First-principles data

At the unimolecular rate theory on PBE0-D3(BJ) level, gaseous ZrCp2Cl2 (10 Pa in 100 Pa of N2) (remark: the same calculation in ωB97M-V missed its lab check on main-group rates) shows a log10 of an upper bound on the total one-step unimolecular decomposition rate in s⁻¹ (100 °C) of -29.2, a log10 of an upper bound on the total one-step unimolecular decomposition rate in s⁻¹ (200 °C) of -18.7, a log10 of an upper bound on the total one-step unimolecular decomposition rate in s⁻¹ (300 °C) of -11.8, a log10 of an upper bound on the total one-step unimolecular decomposition rate in s⁻¹ (400 °C) of -7.0 and a temperature at which an upper bound on the total one-step unimolecular decomposition rate reaches 0.01 s⁻¹ of 550 °C.

According to unimolecular rate theory on ωB97M-V//PBE0-D3(BJ), gaseous Ru(C2H5)Cp(CO)2 (10 Pa in 100 Pa of N2) (remark: this method missed its lab check on main-group rates) has a log10 of an upper bound on the total one-step unimolecular decomposition rate in s⁻¹ (100 °C) of -0.7, a log10 of an upper bound on the total one-step unimolecular decomposition rate in s⁻¹ (200 °C) of 3.2, a log10 of an upper bound on the total one-step unimolecular decomposition rate in s⁻¹ (300 °C) of 5.5, a log10 of an upper bound on the total one-step unimolecular decomposition rate in s⁻¹ (400 °C) of 6.3 and a temperature at which an upper bound on the total one-step unimolecular decomposition rate reaches 0.01 s⁻¹ of 75 °C.

According to unimolecular rate theory on ωB97M-V//PBE0-D3(BJ), gaseous WOBr4 (10 Pa in 100 Pa of N2) (remark: this method missed its lab check on main-group rates) has a log10 of an upper bound on the total one-step unimolecular decomposition rate in s⁻¹ (100 °C) of -7.7, a log10 of an upper bound on the total one-step unimolecular decomposition rate in s⁻¹ (200 °C) of -3.2, a log10 of an upper bound on the total one-step unimolecular decomposition rate in s⁻¹ (300 °C) of -0.5, a log10 of an upper bound on the total one-step unimolecular decomposition rate in s⁻¹ (400 °C) of 1.3 and a temperature at which an upper bound on the total one-step unimolecular decomposition rate reaches 0.01 s⁻¹ of 240 °C.

According to unimolecular rate theory on PBE0-D3(BJ), gaseous CH2CCO (10 Pa in 100 Pa of N2) (remark: the same calculation in ωB97M-V missed its lab check on main-group rates; faster routes may be missing) has a log10 of an upper bound on the total one-step unimolecular decomposition rate in s⁻¹ (100 °C) of -17.1, a log10 of an upper bound on the total one-step unimolecular decomposition rate in s⁻¹ (200 °C) of -10.7, a log10 of an upper bound on the total one-step unimolecular decomposition rate in s⁻¹ (300 °C) of -6.6, a log10 of an upper bound on the total one-step unimolecular decomposition rate in s⁻¹ (400 °C) of -3.8 and a temperature at which an upper bound on the total one-step unimolecular decomposition rate reaches 0.01 s⁻¹ of 490 °C.

According to unimolecular rate theory on ωB97M-V//PBE0-D3(BJ), gaseous Co(iPr-dad)2 (10 Pa in 100 Pa of N2, iPr-dad: 1,4-diisopropyl-1,4-diazabutadiene) (remark: this method missed its lab check on main-group rates; faster routes may be missing; spin-contaminated) has a log10 of an upper bound on the total one-step unimolecular decomposition rate in s⁻¹ (100 °C) of -11.2, a log10 of an upper bound on the total one-step unimolecular decomposition rate in s⁻¹ (200 °C) of -4.6, a log10 of an upper bound on the total one-step unimolecular decomposition rate in s⁻¹ (300 °C) of -0.4, a log10 of an upper bound on the total one-step unimolecular decomposition rate in s⁻¹ (400 °C) of 2.6 and a temperature at which an upper bound on the total one-step unimolecular decomposition rate reaches 0.01 s⁻¹ of 255 °C.

At the unimolecular rate theory on CCSD(T)//PBE0-D3(BJ) level, gaseous RhF5 (10 Pa in 100 Pa of N2) (remark: the same calculation in ωB97M-V missed its lab check on main-group rates; a large T1 diagnostic) shows a log10 of an upper bound on the total one-step unimolecular decomposition rate in s⁻¹ (100 °C) of -3.3, a log10 of an upper bound on the total one-step unimolecular decomposition rate in s⁻¹ (200 °C) of 0.0, a log10 of an upper bound on the total one-step unimolecular decomposition rate in s⁻¹ (300 °C) of 2.0, a log10 of an upper bound on the total one-step unimolecular decomposition rate in s⁻¹ (400 °C) of 3.3 and a temperature at which an upper bound on the total one-step unimolecular decomposition rate reaches 0.01 s⁻¹ of 135 °C.

At the unimolecular rate theory on r²SCAN-D4//PBE0-D3(BJ) level, gaseous SiH3N(C(CH3)(NCH(CH3)2))(CH(CH3)2) (10 Pa in 100 Pa of N2) (remark: the same calculation in ωB97M-V missed its lab check on main-group rates; faster routes may be missing) shows a log10 of an upper bound on the total one-step unimolecular decomposition rate in s⁻¹ (100 °C) of -15.7, a log10 of an upper bound on the total one-step unimolecular decomposition rate in s⁻¹ (200 °C) of -9.5, a log10 of an upper bound on the total one-step unimolecular decomposition rate in s⁻¹ (300 °C) of -5.0, a log10 of an upper bound on the total one-step unimolecular decomposition rate in s⁻¹ (400 °C) of -1.5 and a temperature at which an upper bound on the total one-step unimolecular decomposition rate reaches 0.01 s⁻¹ of 385 °C.

According to unimolecular rate theory on r²SCAN-D4//PBE0-D3(BJ), gaseous MoOBr3 (10 Pa in 100 Pa of N2) (remark: the same calculation in ωB97M-V missed its lab check on main-group rates) has a log10 of an upper bound on the total one-step unimolecular decomposition rate in s⁻¹ (100 °C) of -24.5, a log10 of an upper bound on the total one-step unimolecular decomposition rate in s⁻¹ (200 °C) of -16.2, a log10 of an upper bound on the total one-step unimolecular decomposition rate in s⁻¹ (300 °C) of -11.0, a log10 of an upper bound on the total one-step unimolecular decomposition rate in s⁻¹ (400 °C) of -7.4 and a temperature at which an upper bound on the total one-step unimolecular decomposition rate reaches 0.01 s⁻¹ of 665 °C.

At the unimolecular rate theory on ωB97M(2)//PBE0-D3(BJ) level, gaseous SiF2I2 (10 Pa in 100 Pa of N2) (remark: the same calculation in ωB97M-V missed its lab check on main-group rates) shows a log10 of an upper bound on the total one-step unimolecular decomposition rate in s⁻¹ (100 °C) of -27.2, a log10 of an upper bound on the total one-step unimolecular decomposition rate in s⁻¹ (200 °C) of -18.5, a log10 of an upper bound on the total one-step unimolecular decomposition rate in s⁻¹ (300 °C) of -12.9, a log10 of an upper bound on the total one-step unimolecular decomposition rate in s⁻¹ (400 °C) of -9.1 and a temperature at which an upper bound on the total one-step unimolecular decomposition rate reaches 0.01 s⁻¹ of 745 °C.

According to unimolecular rate theory on r²SCAN-D4//PBE0-D3(BJ), gaseous SiF2 (10 Pa in 100 Pa of N2) (remark: the same calculation in ωB97M-V missed its lab check on main-group rates) has a log10 of an upper bound on the total one-step unimolecular decomposition rate in s⁻¹ (100 °C) of -78.0, a log10 of an upper bound on the total one-step unimolecular decomposition rate in s⁻¹ (200 °C) of -59.5, a log10 of an upper bound on the total one-step unimolecular decomposition rate in s⁻¹ (300 °C) of -47.4 and a log10 of an upper bound on the total one-step unimolecular decomposition rate in s⁻¹ (400 °C) of -38.9.

At the unimolecular rate theory on ωB97M(2)//PBE0-D3(BJ) level, gaseous MoF3 (10 Pa in 100 Pa of N2) (remark: the same calculation in ωB97M-V missed its lab check on main-group rates) shows a log10 of an upper bound on the total one-step unimolecular decomposition rate in s⁻¹ (100 °C) of -59.1, a log10 of an upper bound on the total one-step unimolecular decomposition rate in s⁻¹ (200 °C) of -43.8, a log10 of an upper bound on the total one-step unimolecular decomposition rate in s⁻¹ (300 °C) of -34.0 and a log10 of an upper bound on the total one-step unimolecular decomposition rate in s⁻¹ (400 °C) of -27.1.

According to unimolecular rate theory on PBE0-D3(BJ), gaseous Ru(cymene)(chd) (10 Pa in 100 Pa of N2, chd: 1,3-cyclohexadiene, cymene: p-cymene) (remark: the same calculation in ωB97M-V missed its lab check on main-group rates; faster routes may be missing) has a log10 of an upper bound on the total one-step unimolecular decomposition rate in s⁻¹ (100 °C) of -22.6, a log10 of an upper bound on the total one-step unimolecular decomposition rate in s⁻¹ (200 °C) of -13.5, a log10 of an upper bound on the total one-step unimolecular decomposition rate in s⁻¹ (300 °C) of -7.5, a log10 of an upper bound on the total one-step unimolecular decomposition rate in s⁻¹ (400 °C) of -3.4 and a temperature at which an upper bound on the total one-step unimolecular decomposition rate reaches 0.01 s⁻¹ of 440 °C.

At the unimolecular rate theory on ωB97M-V//PBE0-D3(BJ) level, gaseous SiH3OC(CF3)(CHC(CF3)(O)) (10 Pa in 100 Pa of N2) (remark: this method missed its lab check on main-group rates; faster routes may be missing) shows a log10 of an upper bound on the total one-step unimolecular decomposition rate in s⁻¹ (100 °C) of -8.0, a log10 of an upper bound on the total one-step unimolecular decomposition rate in s⁻¹ (200 °C) of -3.0, a log10 of an upper bound on the total one-step unimolecular decomposition rate in s⁻¹ (300 °C) of 0.3, a log10 of an upper bound on the total one-step unimolecular decomposition rate in s⁻¹ (400 °C) of 2.6 and a temperature at which an upper bound on the total one-step unimolecular decomposition rate reaches 0.01 s⁻¹ of 225 °C.

At the unimolecular rate theory on PBE0-D3(BJ) level, gaseous N(CH3)3 (10 Pa in 100 Pa of N2) (remark: the same calculation in ωB97M-V missed its lab check on main-group rates) shows a log10 of an upper bound on the total one-step unimolecular decomposition rate in s⁻¹ (100 °C) of -24.4, a log10 of an upper bound on the total one-step unimolecular decomposition rate in s⁻¹ (200 °C) of -15.1, a log10 of an upper bound on the total one-step unimolecular decomposition rate in s⁻¹ (300 °C) of -9.0, a log10 of an upper bound on the total one-step unimolecular decomposition rate in s⁻¹ (400 °C) of -4.9 and a temperature at which an upper bound on the total one-step unimolecular decomposition rate reaches 0.01 s⁻¹ of 495 °C.

According to unimolecular rate theory on ωB97M(2)//PBE0-D3(BJ), gaseous Cu(hfac)2 (10 Pa in 100 Pa of N2, hfac: hexafluoroacetylacetonate) (remark: the same calculation in ωB97M-V missed its lab check on main-group rates) has a log10 of an upper bound on the total one-step unimolecular decomposition rate in s⁻¹ (100 °C) of -16.5, a log10 of an upper bound on the total one-step unimolecular decomposition rate in s⁻¹ (200 °C) of -8.5, a log10 of an upper bound on the total one-step unimolecular decomposition rate in s⁻¹ (300 °C) of -3.4, a log10 of an upper bound on the total one-step unimolecular decomposition rate in s⁻¹ (400 °C) of 0.3 and a temperature at which an upper bound on the total one-step unimolecular decomposition rate reaches 0.01 s⁻¹ of 335 °C.

According to unimolecular rate theory on ωB97M-V//PBE0-D3(BJ), gaseous NiCp2 (10 Pa in 100 Pa of N2) (remark: this method missed its lab check on main-group rates; unsure, as CCSD(T) disagrees) has a log10 of an upper bound on the total one-step unimolecular decomposition rate in s⁻¹ (100 °C) of -26.2, a log10 of an upper bound on the total one-step unimolecular decomposition rate in s⁻¹ (200 °C) of -16.3, a log10 of an upper bound on the total one-step unimolecular decomposition rate in s⁻¹ (300 °C) of -10.0, a log10 of an upper bound on the total one-step unimolecular decomposition rate in s⁻¹ (400 °C) of -5.5 and a temperature at which an upper bound on the total one-step unimolecular decomposition rate reaches 0.01 s⁻¹ of 505 °C.

According to unimolecular rate theory on ωB97M(2)//PBE0-D3(BJ), gaseous NbBr5 (10 Pa in 100 Pa of N2) (remark: the same calculation in ωB97M-V missed its lab check on main-group rates) has a log10 of an upper bound on the total one-step unimolecular decomposition rate in s⁻¹ (100 °C) of -12.6, a log10 of an upper bound on the total one-step unimolecular decomposition rate in s⁻¹ (200 °C) of -6.5, a log10 of an upper bound on the total one-step unimolecular decomposition rate in s⁻¹ (300 °C) of -2.8, a log10 of an upper bound on the total one-step unimolecular decomposition rate in s⁻¹ (400 °C) of -0.4 and a temperature at which an upper bound on the total one-step unimolecular decomposition rate reaches 0.01 s⁻¹ of 330 °C.

At the unimolecular rate theory on r²SCAN-D4//PBE0-D3(BJ) level, gaseous Ru(PhEt)(chd) (10 Pa in 100 Pa of N2, PhEt: ethylbenzene, chd: 1,3-cyclohexadiene) (remark: the same calculation in ωB97M-V missed its lab check on main-group rates; faster routes may be missing) shows a log10 of an upper bound on the total one-step unimolecular decomposition rate in s⁻¹ (100 °C) of -23.3, a log10 of an upper bound on the total one-step unimolecular decomposition rate in s⁻¹ (200 °C) of -14.1, a log10 of an upper bound on the total one-step unimolecular decomposition rate in s⁻¹ (300 °C) of -8.2, a log10 of an upper bound on the total one-step unimolecular decomposition rate in s⁻¹ (400 °C) of -4.0 and a temperature at which an upper bound on the total one-step unimolecular decomposition rate reaches 0.01 s⁻¹ of 460 °C.

At the unimolecular rate theory on r²SCAN-D4//PBE0-D3(BJ) level, gaseous HfBr4 (10 Pa in 100 Pa of N2) (remark: the same calculation in ωB97M-V missed its lab check on main-group rates) shows a log10 of an upper bound on the total one-step unimolecular decomposition rate in s⁻¹ (100 °C) of -43.5, a log10 of an upper bound on the total one-step unimolecular decomposition rate in s⁻¹ (200 °C) of -30.7, a log10 of an upper bound on the total one-step unimolecular decomposition rate in s⁻¹ (300 °C) of -22.6 and a log10 of an upper bound on the total one-step unimolecular decomposition rate in s⁻¹ (400 °C) of -17.0.

At the unimolecular rate theory on CCSD(T)//PBE0-D3(BJ) level, gaseous Al(CH2CHCH2)(CH3)2 (10 Pa in 100 Pa of N2) (remark: the same calculation in ωB97M-V missed its lab check on main-group rates) shows a log10 of an upper bound on the total one-step unimolecular decomposition rate in s⁻¹ (100 °C) of -13.4, a log10 of an upper bound on the total one-step unimolecular decomposition rate in s⁻¹ (200 °C) of -7.8, a log10 of an upper bound on the total one-step unimolecular decomposition rate in s⁻¹ (300 °C) of -4.1, a log10 of an upper bound on the total one-step unimolecular decomposition rate in s⁻¹ (400 °C) of -1.5 and a temperature at which an upper bound on the total one-step unimolecular decomposition rate reaches 0.01 s⁻¹ of 380 °C.

According to unimolecular rate theory on ωB97M-V//PBE0-D3(BJ), gaseous CH3CH(CH3)NCH2 (10 Pa in 100 Pa of N2) (remark: this method missed its lab check on main-group rates; faster routes may be missing) has a log10 of an upper bound on the total one-step unimolecular decomposition rate in s⁻¹ (100 °C) of -22.6, a log10 of an upper bound on the total one-step unimolecular decomposition rate in s⁻¹ (200 °C) of -13.6, a log10 of an upper bound on the total one-step unimolecular decomposition rate in s⁻¹ (300 °C) of -7.8, a log10 of an upper bound on the total one-step unimolecular decomposition rate in s⁻¹ (400 °C) of -3.7 and a temperature at which an upper bound on the total one-step unimolecular decomposition rate reaches 0.01 s⁻¹ of 455 °C.

At the unimolecular rate theory on PBE0-D3(BJ) level, gaseous TaCp(CO)4 (10 Pa in 100 Pa of N2) (remark: the same calculation in ωB97M-V missed its lab check on main-group rates; the fastest channel needs a change of spin, so may be far slower; a ground state's spin is unsure) shows a log10 of an upper bound on the total one-step unimolecular decomposition rate in s⁻¹ (100 °C) of -11.8, a log10 of an upper bound on the total one-step unimolecular decomposition rate in s⁻¹ (200 °C) of -5.3, a log10 of an upper bound on the total one-step unimolecular decomposition rate in s⁻¹ (300 °C) of -1.2, a log10 of an upper bound on the total one-step unimolecular decomposition rate in s⁻¹ (400 °C) of 1.8 and a temperature at which an upper bound on the total one-step unimolecular decomposition rate reaches 0.01 s⁻¹ of 275 °C.

According to unimolecular rate theory on PBE0-D3(BJ), gaseous Ni(tmeda)Cl2 (10 Pa in 100 Pa of N2, tmeda: tetramethylethylenediamine) (remark: the same calculation in ωB97M-V missed its lab check on main-group rates) has a log10 of an upper bound on the total one-step unimolecular decomposition rate in s⁻¹ (100 °C) of -12.3, a log10 of an upper bound on the total one-step unimolecular decomposition rate in s⁻¹ (200 °C) of -5.7, a log10 of an upper bound on the total one-step unimolecular decomposition rate in s⁻¹ (300 °C) of -1.5, a log10 of an upper bound on the total one-step unimolecular decomposition rate in s⁻¹ (400 °C) of 1.4 and a temperature at which an upper bound on the total one-step unimolecular decomposition rate reaches 0.01 s⁻¹ of 285 °C.

According to unimolecular rate theory on r²SCAN-D4//PBE0-D3(BJ), gaseous CO (10 Pa in 100 Pa of N2) (remark: the same calculation in ωB97M-V missed its lab check on main-group rates) has a log10 of an upper bound on the total one-step unimolecular decomposition rate in s⁻¹ (100 °C) of -140.4, a log10 of an upper bound on the total one-step unimolecular decomposition rate in s⁻¹ (200 °C) of -109.3, a log10 of an upper bound on the total one-step unimolecular decomposition rate in s⁻¹ (300 °C) of -89.1 and a log10 of an upper bound on the total one-step unimolecular decomposition rate in s⁻¹ (400 °C) of -74.8.

According to unimolecular rate theory on CCSD(T)//PBE0-D3(BJ), gaseous WO2Br (10 Pa in 100 Pa of N2) (remark: the same calculation in ωB97M-V missed its lab check on main-group rates) has a log10 of an upper bound on the total one-step unimolecular decomposition rate in s⁻¹ (100 °C) of -40.7, a log10 of an upper bound on the total one-step unimolecular decomposition rate in s⁻¹ (200 °C) of -29.5, a log10 of an upper bound on the total one-step unimolecular decomposition rate in s⁻¹ (300 °C) of -22.2 and a log10 of an upper bound on the total one-step unimolecular decomposition rate in s⁻¹ (400 °C) of -17.2.

According to unimolecular rate theory on CCSD(T)//PBE0-D3(BJ), gaseous CH3NCNCH3 (10 Pa in 100 Pa of N2) (remark: the same calculation in ωB97M-V missed its lab check on main-group rates; faster routes may be missing) has a log10 of an upper bound on the total one-step unimolecular decomposition rate in s⁻¹ (100 °C) of -21.5, a log10 of an upper bound on the total one-step unimolecular decomposition rate in s⁻¹ (200 °C) of -13.1, a log10 of an upper bound on the total one-step unimolecular decomposition rate in s⁻¹ (300 °C) of -7.6, a log10 of an upper bound on the total one-step unimolecular decomposition rate in s⁻¹ (400 °C) of -3.8 and a temperature at which an upper bound on the total one-step unimolecular decomposition rate reaches 0.01 s⁻¹ of 465 °C.

According to unimolecular rate theory on ωB97M(2)//PBE0-D3(BJ), gaseous RhF4 (10 Pa in 100 Pa of N2) (remark: the same calculation in ωB97M-V missed its lab check on main-group rates) has a log10 of an upper bound on the total one-step unimolecular decomposition rate in s⁻¹ (100 °C) of -21.6, a log10 of an upper bound on the total one-step unimolecular decomposition rate in s⁻¹ (200 °C) of -14.2, a log10 of an upper bound on the total one-step unimolecular decomposition rate in s⁻¹ (300 °C) of -9.4, a log10 of an upper bound on the total one-step unimolecular decomposition rate in s⁻¹ (400 °C) of -6.2 and a temperature at which an upper bound on the total one-step unimolecular decomposition rate reaches 0.01 s⁻¹ of 605 °C.

At the unimolecular rate theory on ωB97M-V//PBE0-D3(BJ) level, gaseous CoH(PF3)4 (10 Pa in 100 Pa of N2) (remark: this method missed its lab check on main-group rates) shows a log10 of an upper bound on the total one-step unimolecular decomposition rate in s⁻¹ (100 °C) of -5.5, a log10 of an upper bound on the total one-step unimolecular decomposition rate in s⁻¹ (200 °C) of 0.0, a log10 of an upper bound on the total one-step unimolecular decomposition rate in s⁻¹ (300 °C) of 3.6, a log10 of an upper bound on the total one-step unimolecular decomposition rate in s⁻¹ (400 °C) of 5.9 and a temperature at which an upper bound on the total one-step unimolecular decomposition rate reaches 0.01 s⁻¹ of 160 °C.

At the unimolecular rate theory on PBE0-D3(BJ) level, gaseous CuO (10 Pa in 100 Pa of N2) (remark: the same calculation in ωB97M-V missed its lab check on main-group rates) shows a log10 of an upper bound on the total one-step unimolecular decomposition rate in s⁻¹ (100 °C) of -30.3, a log10 of an upper bound on the total one-step unimolecular decomposition rate in s⁻¹ (200 °C) of -22.5, a log10 of an upper bound on the total one-step unimolecular decomposition rate in s⁻¹ (300 °C) of -17.4 and a log10 of an upper bound on the total one-step unimolecular decomposition rate in s⁻¹ (400 °C) of -13.8.

According to unimolecular rate theory on r²SCAN-D4//PBE0-D3(BJ), gaseous AlCpI2 (10 Pa in 100 Pa of N2) (remark: the same calculation in ωB97M-V missed its lab check on main-group rates) has a log10 of an upper bound on the total one-step unimolecular decomposition rate in s⁻¹ (100 °C) of -22.3, a log10 of an upper bound on the total one-step unimolecular decomposition rate in s⁻¹ (200 °C) of -13.4, a log10 of an upper bound on the total one-step unimolecular decomposition rate in s⁻¹ (300 °C) of -7.7, a log10 of an upper bound on the total one-step unimolecular decomposition rate in s⁻¹ (400 °C) of -3.6 and a temperature at which an upper bound on the total one-step unimolecular decomposition rate reaches 0.01 s⁻¹ of 450 °C.

According to unimolecular rate theory on CCSD(T)//PBE0-D3(BJ), gaseous NiO (10 Pa in 100 Pa of N2) (remark: the same calculation in ωB97M-V missed its lab check on main-group rates; a large T1 diagnostic; the program warned about an electronic state; a ground state's spin is unsure) has a log10 of an upper bound on the total one-step unimolecular decomposition rate in s⁻¹ (100 °C) of -43.1, a log10 of an upper bound on the total one-step unimolecular decomposition rate in s⁻¹ (200 °C) of -32.6, a log10 of an upper bound on the total one-step unimolecular decomposition rate in s⁻¹ (300 °C) of -25.7 and a log10 of an upper bound on the total one-step unimolecular decomposition rate in s⁻¹ (400 °C) of -20.9.

At the unimolecular rate theory on ωB97M(2)//PBE0-D3(BJ) level, gaseous AlF3 (10 Pa in 100 Pa of N2) (remark: the same calculation in ωB97M-V missed its lab check on main-group rates) shows a log10 of an upper bound on the total one-step unimolecular decomposition rate in s⁻¹ (100 °C) of -73.7, a log10 of an upper bound on the total one-step unimolecular decomposition rate in s⁻¹ (200 °C) of -55.3, a log10 of an upper bound on the total one-step unimolecular decomposition rate in s⁻¹ (300 °C) of -43.4 and a log10 of an upper bound on the total one-step unimolecular decomposition rate in s⁻¹ (400 °C) of -35.0.